r2SCAN+rVV10 gives the band of the Ge-Si stretch of SiH3 bonded to Ge (2 modes per cell) at the reacting site after the step Si2H6(g) → SiH3* + SiH3* (at the two atoms of one dimer (bare Ge and bare Ge)) on H/Si(001)-(2×1) (fully covered apart from the reacting sites) (2.4 nm² cell) (remark: not checked against measurements; this method's intensities are noisy on Si and Ge, and weak ones by twofold or more; the product may have lower forms) an integrated IR absorption intensity per cell, polarised along the surface normal of 0.0 km/mol.
r2SCAN+rVV10 gives the band of the bend of OH bonded to Hf and Si (one mode per cell) at the reacting site after the step Hf-O-H* + SiCl4 → Hf-O-SiCl3* + HCl (earlier: HfCl4 binds at O-H and loses Cl as HCl, then H2O replaces the grafted group's Cl with OH, releasing HCl (three times)) on α-cristobalite SiO2(101) with 4.9 single silanols per nm² (1.6 nm² cell) (remark: not checked against measurements; the product may have lower forms) an integrated IR absorption intensity per cell, polarised along the surface normal of 34 km/mol.
GGA-PBEsol gives the band of the bend of NH bonded to two Si (mixed with the Si-N stretch of NH2 bonded to Si; the 3rd highest in wavenumber of 3 such; one mode per cell) at the reacting site after the step N-H* + SiMe2(NMe2)2 → N-SiMe2(NMe2)* + HNMe2 on β-Si3N4(0001) with 6.0 NH2 and 6.0 NH per nm² (1.5 nm² cell) (remark: not checked against measurements; the product may have lower forms; rough, from few k-points) an infrared intensity per cell, sum of the two in-plane polarizations of 75 km/mol.
GGA-PBEsol predicts that the band of the bend of OH bonded to two Hf (the highest in wavenumber of 3 such; one mode per cell) at the reacting site after the step OH* + EtSH → SEt* + H2O on hydroxylated (1̄11) face of monoclinic-phase HfO₂ with singly coordinated OH at 2.3 nm⁻² and bridging OH at 2.3 nm⁻² (1.3 nm² cell) (remark: not checked against measurements; the product may have lower forms; rough, from few k-points) has an infrared intensity per cell, sum of the two in-plane polarizations of 100 km/mol.
rev-vdW-DF2 predicts that the band of the O-H stretch of hydrogen-bonded OH bonded to two Al (one mode per cell) at the reacting site after the step O-H* + O-HfCl3* → (O)2HfCl2* + HCl (earlier: HfCl4 binds at O-H and loses Cl as HCl) on surface-hydroxylated α-Al₂O₃(0001) with bridge-bonded OH at an areal density of 15.3 nm⁻² (1.4 nm² cell) (remark: not checked against measurements; the product may have lower forms) has an integrated IR absorption intensity per cell, polarised along the surface normal of 0.2 km/mol.